{"compound": "CCHCHCC(a) → CCHCHC(a) + C(a) on the ruthenium (10-11) surface", "method": "RPBE//rev-vdW-DF2", "remark": "not checked against measurements", "energy of reaction with all species adsorbed separately [eV]": -0.91}
{"compound": "reaction Zn(N(CH3)2)(C2H5)* → Zn(C2H5)* + N(CH3)2* on Mo(110)", "method": "optB88-vdW//rev-vdW-DF2", "remark": "this method puts whole depositions too far uphill", "energy of reaction with all species adsorbed separately [eV]": -0.41}
{"compound": "dissociation of Al(CH3CH(CH2)CH3)Br* into AlBr* and CH3CH(CH2)CH3* on Al/Sc-terminated Al3Sc(111)", "method": "rev-vdW-DF2", "remark": "this method puts whole depositions too far uphill", "energy of reaction with all species adsorbed separately [eV]": 0.41}
{"compound": "AlClF* dissociation to AlF* + Cl* on the NiAl(110) surface exposing both Al and Ni", "method": "r2SCAN+rVV10//rev-vdW-DF2", "remark": "this method puts whole depositions too far uphill", "energy of reaction with all species adsorbed separately [eV]": 0.54}
{"compound": "OH-terminated amorphous SiO2 (4.1 OH nm⁻²)", "system": "reaction [C2H3O2]* + Ru(EtCp)2 → EtCp* + [C2H3O2]Ru(EtCp) (Ru(EtCp)2 = bis(ethylcyclopentadienyl)ruthenium) at a full inhibitor layer of acetic acid (bound by AcOH + OH* → C2H3O2* + H2O; 3.4 per nm²), 1.45 nm² cell", "method": "ωB97M-V//r2SCAN+rVV10", "remark": "not checked against measurements; one patch of a glass that a learned potential made; the slab has a lower form", "adsorbed-product state energy with respect to the isolated reactants [eV]": 2.04, "overall reaction energy, separated reactants to separated products [eV]": 3.06}
{"compound": "Al(CH3)ClF* dissociation to Al(CH3)F* + Cl* on the IrAl(110) surface exposing both Al and Ir", "method": "optB88-vdW//rev-vdW-DF2", "remark": "this method puts whole depositions too far uphill", "energy of reaction with all species adsorbed separately [eV]": 0.12}
{"compound": "the reaction CH3N* → CH2N* + H* on Si/Ti-terminated C54-TiSi2(131) (axes a < b < c)", "method": "RPBE//rev-vdW-DF2", "remark": "not checked against measurements", "energy of reaction with all species adsorbed separately [eV]": 0.53}
{"compound": "HF(ads) → F(ads) + H(ads) on Rh(111) with 13.9 F atoms per nm² preadsorbed", "system": "1.01 nm² cell", "method": "optB88-vdW//rev-vdW-DF2", "remark": "not checked against measurements; an adsorbed state may be short-lived; an adsorbed atom has sunk below the surface; the products may have a lower form, or attract", "energy of reaction with all species adsorbed separately [eV]": 2.26}
{"compound": "H-covered pseudomorphic Si0.5Ge0.5(001)-2×1 with the in-plane lattice of Si, film strain −2.0%", "system": "reaction H* + H* → H2(g) (recombinative desorption) at neighbouring atoms of two dimers in one row (Si-H and Ge-H), 2.36 nm² cell", "method": "rev-vdW-DF2//r2SCAN+rVV10", "remark": "not checked against measurements; one random arrangement of the alloy", "reaction energy with products at infinite separation [eV]": 1.93, "reaction energy to the adsorbed products, before desorption [eV]": 1.85, "product desorption energy [eV]": 0.08}
{"compound": "reaction H2O* + Cl* → HCl* + OH* on the Ni(111) surface", "method": "RPBE//rev-vdW-DF2", "remark": "not checked against measurements", "energy of reaction with all species adsorbed separately [eV]": 1.24}
{"compound": "bare Cu(111) slab", "system": "reaction [C4H9O3P]H* + Hf(OtBu)4 → [C4H9O3P]Hf(OtBu)3* + tBuOH (Hf(OtBu)4 = tetrakis(tert-butoxo)hafnium) at a full inhibitor layer of butylphosphonic acid (bound by BuPO3H2 → PC4H10O3* + ½ H2; 5.4 per nm²), less one molecule per cell,, 1.48 nm² cell", "method": "rev-vdW-DF2//r2SCAN+rVV10", "remark": "not checked against measurements; a chelated product may be lower; a product has no bond to the surface, and might desorb; the reference layer relaxed to a lower form", "adsorbed-product state energy with respect to the isolated reactants [eV]": 1.08}
{"compound": "reaction SiCl* → Cl* + Si* on Sc/Si-terminated ScSi(010) (axes c < a < b)", "method": "RPBE//rev-vdW-DF2", "remark": "not checked against measurements; a bond is so stretched that an adsorbate may be little more than its pieces; the program warned about an electronic state", "energy of reaction with all species adsorbed separately [eV]": -1.32}